Simulation summary

ordered RhIn0.2Al0.8 (space group P4/mmm) | HSE06 | density of states within about 0.4 eV of the Fermi level: 0.190 states/eV per atom
Au2CaSr3Zn6 (space group Pm) | r²SCAN | density of states within about 0.4 eV of the Fermi level: 0.574 states/eV per atom
Al2Ir2MnNiTi2 (space group P-4m2), Ru substitutional on Ir (site 1 of 2), 1/8 substitution | r²SCAN | density of states within about 0.4 eV of the Fermi level: 0.443 states/eV per atom
Mo2TaTi (space group P4/mmm), neutral Ta-site vacancy, 32-atom supercell | PBEsol | density of states within about 0.4 eV of the Fermi level: 1.068 states/eV per atom
ordered Sn0.4Si0.1Ge0.5 (space group Cm), neutral Sn-site vacancy (site 3 of 4), 30-atom supercell | LDA | density of states within about 0.4 eV of the Fermi level: 0.217 states/eV per atom
Cu2Ir7LaY2 (space group C2/m), Lu substitutional on Y, 1/6 substitution | BEEF-vdW | density of states within about 0.4 eV of the Fermi level: 0.733 states/eV per atom
ordered Hf0.5Zr0.5Ge (space group R-3m), neutral Hf-site vacancy, 52-atom supercell | optB88-vdW | density of states within about 0.4 eV of the Fermi level: 0.334 states/eV per atom
CGe4Sn3 (space group R3m) | PBEsol+SOC | density of states within about 0.4 eV of the Fermi level: 0.185 states/eV per atom
ordered MoP1.5As0.5 (space group Cm) | HSE06 | density of states within about 0.4 eV of the Fermi level: 0.124 states/eV per atom
Cu3InO2 (space group Ibam), neutral Cu-on-In antisite, 36-atom supercell | HSE06 | density of states within about 0.4 eV of the Fermi level: 0.061 states/eV per atom
AuLa (space group Pnma) | SCAN | density of states within about 0.4 eV of the Fermi level: 0.787 states/eV per atom
CuSb2Zr6 (space group P-62m), In substitutional on Sb, dopant: In, 25% | HSE06 | density of states within about 0.4 eV of the Fermi level: 0.662 states/eV per atom
Nb4RhTi4 (space group I4/mmm) | HSE12s | density of states within about 0.4 eV of the Fermi level: 1.116 states/eV per atom
L12 CrPt3 (space group Pm-3m), Ag substituting for Pt, 1 in 24 | PBEsol | density of states within about 0.4 eV of the Fermi level: 1.043 states/eV per atom | spin polarisation near the Fermi level: 63.00 % | net spin moment of the cell: 21.14 μB | largest spin moment on one atom: 2.746 μB
N6ScZr5 (space group C2/m), Hf substitutional on Zr (site 3 of 3), 1/15 substitution | TM | density of states within about 0.4 eV of the Fermi level: 0.306 states/eV per atom
Pd3Ag7 (space group P-1), Zn substituting for Ag (site 3 of 4), 1 in 21 | r2SCAN+SOC | density of states within about 0.4 eV of the Fermi level: 0.275 states/eV per atom
PPd6Sn2 (space group P31m) | rev-vdW-DF2 | density of states within about 0.4 eV of the Fermi level: 0.284 states/eV per atom
Ti2Pd3In (space group P-3m1), Sc substituting for Ti (next to 3 In, 8 Pd and 3 Ti), 1 in 12 | r²SCAN | density of states within about 0.4 eV of the Fermi level: 0.826 states/eV per atom
Ta8CuAuAlGa (space group P422) | r²SCAN | density of states within about 0.4 eV of the Fermi level: 0.612 states/eV per atom | energy of mixing from Ta8CuAuGa2 and Ta8CuAuAl2 in the P422 structure: 10.62 meV/atom
AuIn2 (space group Fm-3m), Hf substitutional on In, dopant: Hf, 3.12% | PBEsol (remark: doubtful) | density of states within about 0.4 eV of the Fermi level: 0.306 states/eV per atom
HfNbCN (space group P4mm) | PBEsol | density of states within about 0.4 eV of the Fermi level: 0.344 states/eV per atom | shear modulus (Hill average): 178.9 GPa | Young's modulus (Hill average): 445.4 GPa | elastic constant C11: 539.3 GPa | elastic constant C12: 224.1 GPa | elastic constant C13: 118.4 GPa
AgRh5Se8 (space group I-4m2), neutral Rh-site vacancy (6-fold site), 28-atom supercell | rev-vdW-DF2 | density of states within about 0.4 eV of the Fermi level: 0.567 states/eV per atom
Y2Ni3TiGe4 (space group C222), Ga substituting for Ge (site 1 of 3), 1 in 12 | MVS | density of states within about 0.4 eV of the Fermi level: 0.469 states/eV per atom
C6NbTa4V (space group P3m1) | r²SCAN | density of states within about 0.4 eV of the Fermi level: 0.345 states/eV per atom
ZrNbSe2Te2 (space group P2/m) | optB88-vdW | density of states within about 0.4 eV of the Fermi level: 0.563 states/eV per atom
CoIrO6Pb (space group P312), neutral interstitial F, 27-atom supercell | HSE06 (remark: doubtful: the cells may be in different spin or electronic states, so their differences needn't come from the stated change) | density of states within about 0.4 eV of the Fermi level: 0.272 states/eV per atom
SrRu2P2 (space group I4/mmm), neutral Ru-on-P antisite, 25-atom cell | PBEsol | density of states within about 0.4 eV of the Fermi level: 0.623 states/eV per atom
FeHfMnSi2 (space group I-4m2) | HSE06 | density of states within about 0.4 eV of the Fermi level: 0.270 states/eV per atom | spin polarisation near the Fermi level: -10.36 % | largest spin moment on one atom: 3.378 μB
As3SeTe4Y8 (space group R-3m), neutral As-site vacancy, 32-atom supercell | PBEsol | density of states within about 0.4 eV of the Fermi level: 0.434 states/eV per atom
Al4Co2Fe (space group I4/mmm), neutral Co-on-Al antisite, 28-atom supercell | PBEsol | density of states within about 0.4 eV of the Fermi level: 0.606 states/eV per atom | spin polarisation near the Fermi level: -15.84 % | net spin moment of the cell: 2.52 μB | largest spin moment on one atom: 1.635 μB
Hf3Se6Te4Zr2 (space group P3m1) | r2SCAN+D3(BJ)+SOC | density of states within about 0.4 eV of the Fermi level: 0.215 states/eV per atom
Al6AsNSb4 (space group C2), Bi substitutional on Sb (site 1 of 4), 1/16 substitution | PBEsol | density of states within about 0.4 eV of the Fermi level: 0.191 states/eV per atom